compound & system & functional & remark & result \\
\hline
1L CuYP2Se6 (CuInP2S6 prototype) & paraelectric phase, on the ferroelectric lattice & GGA-PBEsol & not checked against measurements & energy measured from the polar state 36.34 meV per 10-atom cell \\
α-cristobalite SiO2(101) surface with 4.9 single silanol groups per nm² & band of the O-H stretch of weakly hydrogen-bonded OH bonded to Si (the lower in wavenumber of 2 such; one mode per cell) at the reacting site before the step O-HfI3* + H → O-HfI2* + HI (earlier: HfI4 binds at O-H and loses I as HI), 1.6 nm² surface cell & GGA-PBEsol & not checked against measurements & per-cell infrared absorption intensity for light polarized normal to the surface 130 km/mol \\
Rh(111) with no preadsorbed species & band of the symmetric C-H stretch of CH3 bonded to O (one mode per cell) at the reacting site before the step OMe* → O* + CH3* (earlier: OMe is adsorbed alone), 1.0 nm² surface cell & GGA-PBEsol & such values missed their lab check in r2SCAN+rVV10 & harmonic normal-mode frequency 2933 1/cm \\
Ru substituting for Cu at the Σ5 (210)[001] symmetric tilt grain boundary in fcc Cu & one Ru atom per 0.14 nm² of boundary, pulled along its normal at 0 K with the lateral lattice held, 30-site bicrystal 3.6 Å across at its narrowest with boundaries 12 Å apart & r2SCAN meta-GGA & not checked against measurements & relative change in ideal tensile strength, (σ_max − σ_max(clean GB))/σ_max(clean GB) 16.2 % \\
clean bixbyite In2O3(111) surface & etch step SF4(g) → F (on 2 In) + SF3 (on 1 O) (SF4 breaking its S-F bond), cell area 1.78 nm² & r2SCAN+rVV10 & - & ZPE correction to the reactant adsorption energy 0.01 eV; ZPE correction to the reaction energy (separated reactants → product) 0.01 eV \\
Al_Si at the coincidence-site interface between C54 TiSi2(001) and wz-AlN(000-1) terminated by N & one solute atom per 0.79 nm², matched at 4:9 surface cells, rotated by 0.1°, AlN strained by 2.5% and 1.9%, with a the shortest axis and c the longest & RPBE & not checked against measurements; an idealized interface, with no sites tried inside the AlN & E_seg at the most stable segregation site, relative to a substitutional site in bulk TiSi2 (negative if bound) -0.81 eV \\
anatase TiO2 (I41/amd) with Ta on 6.25% of the Ti sites (1.8×10²¹ cm⁻³) & periodic array of neutral dopants, at the undoped r2SCAN lattice, no spin-orbit coupling & LAK on r2SCAN geometries & not checked against measurements & computed host bandgap before doping 2.740 eV \\
bare (0001)-oriented ruthenium surface & O atom (bonded to C and Si) of intact adsorbed (3-aminopropyl)triethoxysilane, coverage 0.63 × 10¹⁴ cm⁻² & r2SCAN ΔSCF on r2SCAN+rVV10 geometries & not checked against measurements; the hole is probably overscreened in this small cell; a charge-transfer final state, so the main line may lie higher & core-level O 1s binding-energy shift (relative to O bonded to C and Si in gaseous APTES, after adding the adsorbate-free surface's work function) 1.09 eV; final-state (screening) part of the O 1s shift (relative to O bonded to C and Si in gaseous APTES, after adding the adsorbate-free surface's work function) -1.46 eV \\
adsorbed SiH3N(CH3)2 on the Ni/Si-terminated (111) surface of NiSi at a cyclopentadienyl precoverage of 1.9 nm⁻² & supercell area of 1.54 nm² & rev-vdW-DF2 & an adsorbed state may be short-lived & closest N(ads)–Si(surf) contact 2.06 angstrom; intramolecular C–N bond length of the adsorbed species 1.50 angstrom; intramolecular N–Si bond length of the adsorbed species 1.84 angstrom; maximum Si-H bond length within the adsorbate 1.50 angstrom \\
Gd-doped layered hexagonal GaN (33.3% of cation sites, layers held flat) & epitaxially strained to the (0001) plane of the wurtzite phase at +2% biaxial strain, single Ga32Gd16N48 SQS & r2SCAN+rVV10 & not checked against measurements & energy relative to the wurtzite film 282.7 meV per formula unit \\
dissociation of adsorbed SiHF3 into adsorbed SiHF2 and F on Pt(111) & - & harmonic transition-state theory on optB88-vdW//rev-vdW-DF2 & the same calculation in rev-vdW-DF2 missed its lab check on barriers; it probably has a faster way to split; DFT didn't follow the whole path & log10 of the forward rate coefficient in s⁻¹ at 200 °C -0.2; log10 of the forward rate coefficient in s⁻¹ at 300 °C 1.8; log10 of the forward rate coefficient in s⁻¹ at 400 °C 3.2; log10 of the backward rate constant in site⁻¹ s⁻¹ at 300 °C and unit coverages 12.1; common logarithm of the reaction probability per molecule striking the surface from the gas at 300 °C -10.9 \\
gaseous Sc(NH2) & name: amidoscandium & binary-encounter-Bethe (BEB) theory on Hartree-Fock orbitals with an ωB97M-V threshold & not checked against measurements; its ionization threshold is unsure & ⟨σ_ion v⟩ for Maxwellian electrons at kT_e = 2 eV 2.9e-15 m³/s; ⟨σ_ion v⟩ for Maxwellian electrons at kT_e = 3 eV 1.1e-14 m³/s; ⟨σ_ion v⟩ for Maxwellian electrons at kT_e = 5 eV 3.4e-14 m³/s; ⟨σ_ion v⟩ for Maxwellian electrons at kT_e = 10 eV 1e-13 m³/s \\
surface site with coordination number 5 on α-AlF3(01-12) & reaction Al* + 3 F* + 2 Hacnac(g) → Al vacancy + AlF(acnac)2(g) + 2 HF(g) (acnac = 4-iminopent-2-en-2-olate) at a top Al atom (originally bonded to 5 F), 1.92 nm² supercell & rev-vdW-DF2//r2SCAN+rVV10 & r2SCAN+rVV10 missed its lab check on which materials etch & overall reaction energy per atom removed 4.07 eV \\
amorphous In-Zn oxide (In:Zn = 5:1) & O atom (bonded to 3 In at 2.09 to 2.13 Å) (the higher in coupling of 2 such), defect-free, quenched sample 6 & HSE06 on r2SCAN geometries & such values missed their lab check; a learned potential made the glass & nuclear quadrupole coupling constant C_Q of ¹⁷O 5.87 MHz \\
a 2-atom Sb cluster on monolayer MoTe2 & lowest heaped or upright form & r2SCAN+rVV10 & - & minimum Sb–Sb distance within the cluster 2.49 angstrom; shortest bond length to surface Te 3.57 angstrom; Bader net charge on the supported cluster (positive = electron-deficient) -0.01 e; net spin magnetization of the cluster by Hirshfeld partitioning 0.0 Bohr magnetons; adhesion energy relative to the free cluster frozen in its supported geometry (positive = bound) 0.31 eV \\
amorphous indium-gallium oxide (1:2 In:Ga) & Ga atom (bonded to 5 O at 1.86 to 1.96 Å), sample 8, generated by quenching, no defect introduced & HSE06 on r2SCAN geometries & such values missed their lab check; a learned potential made the glass & ⁷¹Ga quadrupole coupling constant (C_Q) 17.3 MHz \\